First-principles data

Within r2SCAN+rVV10, against HSE06's band edges, the Te(I) defect in wurtzite CuI is found to have a dopant acceptor ionization energy E_A − E_V of 0.29 eV and a min(E_T − E_V, E_C − E_T) for the deepest defect level of 0.29 eV.
Li on Mg's site in MgHgO2 (R-3m) was studied in r2SCAN, against HSE06's band edges, where its dopant acceptor ionization energy E_A − E_V equals 0.76 eV and its min(E_T − E_V, E_C − E_T) for the deepest defect level equals 0.76 eV.
The S(Cl) defect in Ca₂TeCl₂ (P3̄m1, trigonal) was studied in r2SCAN+rVV10, against HSE06's band edges, where its dopant acceptor ionization energy E_A − E_V equals 0.72 eV and its min(E_T − E_V, E_C − E_T) for the deepest defect level equals 0.72 eV.